Simulation summary

## gas-phase oxidative addition Rh(hfac)(CO)₂ + HI -> RhH(hfac)I(CO)₂ (hfac = hexafluoroacetylacetonate), hfac: hexafluoroacetylacetonate
ωB97X-D3(BJ) results
reaction entropy at 298 K and 1 bar: -147.4 J/(mol K)
zero-point contribution to the reaction enthalpy: 10.8 kJ/mol

## sapphire (Al₂O₃), vanadium substitutional on aluminum, in its lowest form at each charge
r2SCAN meta-GGA results
remark: the supercell may bias an open shell's anisotropy; not checked against measurements
lowest principal value of the elastic dipole (positive if it expands the crystal) (charge -1, Fermi level at the valence band top): 5.0 eV
middle principal value of the elastic dipole (positive if it expands the crystal) (charge -1, Fermi level at the valence band top): 14.9 eV
highest principal value of the elastic dipole (positive if it expands the crystal) (charge -1, Fermi level at the valence band top): 14.9 eV